formula	symmetry	method	result
Cl7Li3Sn2	Cmc2_1	DFT (r2SCAN)	mean Bader basin volume (Li) 4.0 Å³; mean Bader basin volume (Sn) 24.0 Å³; mean Bader basin volume (Cl) 32.4 Å³
CSbZr2	P6_3/mmc	DFT (r2SCAN)	mean Bader basin volume (Zr) 13.8 Å³; mean Bader basin volume (C) 15.5 Å³; mean Bader basin volume (Sb) 28.9 Å³
CuRe2(NH3)4O8	P-1	r²SCAN+U+rVV10	mean Bader basin volume (Cu) 10.2 Å³; mean Bader basin volume (Re) 11.6 Å³; mean Bader basin volume (O) 17.1 Å³; mean Bader basin volume (N) 14.9 Å³; mean Bader basin volume (H) 3.2 Å³
Cr2NiPd9	P4/mmm	DFT (r2SCAN)	mean Bader basin volume (Cr) 10.6 Å³; mean Bader basin volume (Ni) 11.2 Å³; mean Bader basin volume (Pd) 15.7 Å³
Ga5Y3	Pnma	DFT (r2SCAN)	mean Bader basin volume (Y) 16.7 Å³; mean Bader basin volume (Ga) 23.7 Å³
SrPd2In3	Cmcm	DFT (r2SCAN)	mean Bader basin volume (Sr) 21.0 Å³; mean Bader basin volume (Pd) 22.4 Å³; mean Bader basin volume (In) 24.0 Å³
Ru2TiSi	Fm-3m	DFT (r2SCAN)	mean Bader basin volume (Ru) 16.4 Å³; mean Bader basin volume (Ti) 8.4 Å³; mean Bader basin volume (Si) 11.7 Å³
AsLaPRh2	P4/nmm	DFT (r2SCAN)	mean Bader basin volume (La) 20.1 Å³; mean Bader basin volume (Rh) 17.6 Å³; mean Bader basin volume (As) 18.5 Å³; mean Bader basin volume (P) 15.3 Å³
TiMo	Pmmn	DFT (r2SCAN)	mean Bader basin volume (Ti) 12.6 Å³; mean Bader basin volume (Mo) 19.5 Å³
CaIrSi2Zn	I-4m2	DFT (r2SCAN)	mean Bader basin volume (Ca) 12.8 Å³; mean Bader basin volume (Ir) 24.4 Å³; mean Bader basin volume (Zn) 13.4 Å³; mean Bader basin volume (Si) 16.8 Å³
alpha-zirconium nitride chloride	-	r²SCAN+rVV10	mean Bader basin volume (Zr) 11.4 Å³; mean Bader basin volume (N) 15.4 Å³; mean Bader basin volume (Cl) 32.1 Å³
P2S8Zn3	P-4n2	DFT (r2SCAN)	mean Bader basin volume (Zn) 13.2 Å³; mean Bader basin volume (P) 10.3 Å³; mean Bader basin volume (S) 27.3 Å³
F6IrRbTl	P-31c	DFT (r2SCAN)	mean Bader basin volume (Rb) 26.2 Å³; mean Bader basin volume (Tl) 31.6 Å³; mean Bader basin volume (Ir) 12.4 Å³; mean Bader basin volume (F) 14.9 Å³
AgCl4Re	P-1	r²SCAN+rVV10	mean Bader basin volume (Ag) 19.6 Å³; mean Bader basin volume (Re) 16.1 Å³; mean Bader basin volume (Cl) 26.4 Å³
Cr2Si2Y	I4/mmm	DFT (r2SCAN)	mean Bader basin volume (Y) 15.2 Å³; mean Bader basin volume (Cr) 13.6 Å³; mean Bader basin volume (Si) 21.2 Å³
Ni3Sc3Zn8	Immm	DFT (r2SCAN)	mean Bader basin volume (Sc) 11.8 Å³; mean Bader basin volume (Ni) 14.4 Å³; mean Bader basin volume (Zn) 16.6 Å³
YAgSiS4	P21/m	DFT (r2SCAN)	mean Bader basin volume (Ag) 21.3 Å³; mean Bader basin volume (Y) 14.9 Å³; mean Bader basin volume (Si) 5.4 Å³; mean Bader basin volume (S) 29.2 Å³
Ca2Cu3Ga4Mg	P-4m2	DFT (r2SCAN)	mean Bader basin volume (Ca) 14.1 Å³; mean Bader basin volume (Mg) 6.9 Å³; mean Bader basin volume (Cu) 19.5 Å³; mean Bader basin volume (Ga) 22.7 Å³
LiCl5	Cm	r²SCAN+rVV10	mean Bader basin volume (Li) 3.7 Å³; mean Bader basin volume (Cl) 28.5 Å³
Hf4In5V2	P2/m	DFT (r2SCAN)	mean Bader basin volume (Hf) 18.0 Å³; mean Bader basin volume (V) 16.7 Å³; mean Bader basin volume (In) 25.5 Å³
C28H32CdN2O4P2S4	P-1	r²SCAN+rVV10	mean Bader basin volume (N) 13.7 Å³; mean Bader basin volume (H) 6.6 Å³; mean Bader basin volume (Cd) 16.1 Å³; mean Bader basin volume (C) 10.5 Å³; mean Bader basin volume (P) 6.9 Å³; mean Bader basin volume (O) 14.4 Å³
In2LaMg2	P4/nmm	DFT (r2SCAN)	mean Bader basin volume (La) 27.8 Å³; mean Bader basin volume (Mg) 8.5 Å³; mean Bader basin volume (In) 43.5 Å³
Ca3Mn4Si4	I-43m	DFT (r2SCAN)	mean Bader basin volume (Ca) 14.8 Å³; mean Bader basin volume (Mn) 14.9 Å³; mean Bader basin volume (Si) 28.5 Å³
ClF2La	Cmcm	DFT (r2SCAN)	mean Bader basin volume (La) 18.0 Å³; mean Bader basin volume (Cl) 29.6 Å³; mean Bader basin volume (F) 13.5 Å³